First-principles data

[r²SCAN] CdGa4As4Se in R3m, no. 160, temperature: 300: lattice thermal conductivity in its best direction at 300 K by the Boltzmann equation in r2SCAN = 14.36 W/(m K), mean lattice thermal conductivity with one isotope of each element at 300 K by the Boltzmann equation in r2SCAN = 11.84 W/(m K), share of the heat-carrying phonons' scattering that is by four-phonon collisions at 300 K by the Boltzmann equation in r2SCAN = 13.8 %, free path beyond which half of the heat is carried at 300 K by the Boltzmann equation in r2SCAN = 56.8 nm, lattice thermal conductivity along a at 300 K by the Boltzmann equation in r2SCAN = 14.36 W/(m K), lattice thermal conductivity along b at 300 K by the Boltzmann equation in r2SCAN = 14.36 W/(m K)
[r²SCAN+rVV10] WTe2 in R3m: lattice thermal conductivity in its best direction at 300 K by the Boltzmann equation in r2SCAN = 27.33 W/(m K)
[r²SCAN+rVV10] Hg2CdTe2S in Imm2, no. 44, temperature: 300 (remark: without scattering by electrons): lattice thermal conductivity in its best direction at 300 K by the Boltzmann equation in r2SCAN = 0.63 W/(m K), mean lattice thermal conductivity with one isotope of each element at 300 K by the Boltzmann equation in r2SCAN = 0.51 W/(m K), lattice thermal conductivity along a at 300 K by the Boltzmann equation in r2SCAN = 0.63 W/(m K), lattice thermal conductivity along b at 300 K by the Boltzmann equation in r2SCAN = 0.41 W/(m K), lattice thermal conductivity along c at 300 K by the Boltzmann equation in r2SCAN = 0.48 W/(m K)
[r²SCAN] Zn2SiS4 in I-4, no. 82, temperature: 300: lattice thermal conductivity in its best direction at 300 K by the Boltzmann equation in r2SCAN = 11.26 W/(m K), mean lattice thermal conductivity with one isotope of each element at 300 K by the Boltzmann equation in r2SCAN = 11.34 W/(m K), share of the heat-carrying phonons' scattering that is by four-phonon collisions at 300 K by the Boltzmann equation in r2SCAN = 6.2 %, free path beyond which half of the heat is carried at 300 K by the Boltzmann equation in r2SCAN = 205.3 nm, lattice thermal conductivity along a at 300 K by the Boltzmann equation in r2SCAN = 11.26 W/(m K), lattice thermal conductivity along b at 300 K by the Boltzmann equation in r2SCAN = 11.26 W/(m K)